TaTiCa2O6 (C2/m) was studied in r2SCAN+U, where its conduction-band effective mass equals 0.91 m_0.
Within r2SCAN+rVV10, C22H24N2NiO8 (P-1) is found to have a conduction-band effective mass of 3.70 m_0.
C16H13IN2O (P-1) was studied in r2SCAN+rVV10, where its conduction-band effective mass equals 20.00 m_0.
vanadium(IV) fluoride (C2/c) was studied in r2SCAN+U+rVV10, where its conduction-band effective mass equals 14.00 m_0.
Within r2SCAN, HfBaGe2O7 (C2) is found to have a conduction-band effective mass of 0.45 m_0.
Within r2SCAN, α-manganese monotelluride is found to have a conduction-band effective mass of 0.80 m_0.
Within r2SCAN+U, V3AlO6 (C2) is found to have a conduction-band effective mass of 13.00 m_0.
Within r2SCAN+U, Tutton salt Rb2Mn(SeO4)2·6H2O is found to have a conduction-band effective mass of 0.60 m_0.
Within r2SCAN, CuHgPuO5 (C2/c) is found to have a conduction-band effective mass of 3.20 m_0.
Within r2SCAN+rVV10, ThSrBr6 (C2/m) is found to have a conduction-band effective mass of 38.00 m_0.
Within r2SCAN+U, AmFeTeO6 (P-31c) is found to have a conduction-band effective mass of 12.00 m_0.
PdFeSbO6 (P-31c) was studied in r2SCAN+U, where its conduction-band effective mass equals 3.20 m_0.
Bi2SnBa5 (Pnma) was studied in r2SCAN+rVV10, where its conduction-band effective mass equals 0.75 m_0.
Within r2SCAN+rVV10, Rb2SrThSe4 (P2/m) is found to have a conduction-band effective mass of 0.79 m_0.
Within r2SCAN+rVV10, C5H8O5Zn (P21/c) is found to have a conduction-band effective mass of 18.00 m_0.
NaC2O2 (P21/c) was studied in r2SCAN, where its conduction-band effective mass equals 3.30 m_0.
C8H6AgN3 (P21/c) was studied in r2SCAN+rVV10, where its conduction-band effective mass equals 1.90 m_0.
Within r2SCAN+rVV10, ScNa3Sb2Te6 (C2/m) is found to have a conduction-band effective mass of 0.57 m_0.
Within r2SCAN, AcSr2NaF8 (Pmmm) is found to have a conduction-band effective mass of 0.53 m_0.
silver orthomolybdate (Fd-3m) was studied in r2SCAN, where its conduction-band effective mass equals 0.96 m_0.
Within r2SCAN+rVV10, NbS4 (C2/c) is found to have a conduction-band effective mass of 0.76 m_0.
Within r2SCAN+rVV10, Fr4TeSe (P4/mmm) is found to have a conduction-band effective mass of 0.28 m_0.
Within r2SCAN, eulytite (bismuth orthosilicate) is found to have a conduction-band effective mass of 2.20 m_0.
BiAcK2S4 (P2/m) was studied in r2SCAN+rVV10, where its conduction-band effective mass equals 0.47 m_0.